Simulation summary

According to HISS, an O vacancy near the interface of SiO$_2$ on polar Al$_{0.25}$Ga$_{0.75}$N surfaces (amorphous SiO$_2$ on Al$_{0.25}$Ga$_{0.75}$N(0001) (metal polarity), interface 1, 1.0 Å into the SiO$_2$) (remark: one site in one model; shallow levels aren't counted; includes a wider rearrangement of the stack) has a charge state with minimum formation energy at the Al$_{0.25}$Ga$_{0.75}$N VBM of 2 e and a stable charge state for the Fermi level at the Al$_{0.25}$Ga$_{0.75}$N conduction band minimum of -2 e.

At the r2SCAN level, (V_N + Cl) near the interface of polar-oriented Al$_{0.25}$Ga$_{0.75}$N with overlying Si$_3$N$_4$ (amorphous Si$_3$N$_4$ on Al$_{0.25}$Ga$_{0.75}$N(0001) (metal polarity), interface 1, 1.2 Å into the Si$_3$N$_4$) (remark: one site in one model; shallow levels aren't counted; includes a wider rearrangement of the stack) shows a charge state with minimum formation energy at the Al$_{0.25}$Ga$_{0.75}$N VBM of 2 e and a stable charge state for the Fermi level at the Al$_{0.25}$Ga$_{0.75}$N conduction band minimum of 0.00 e.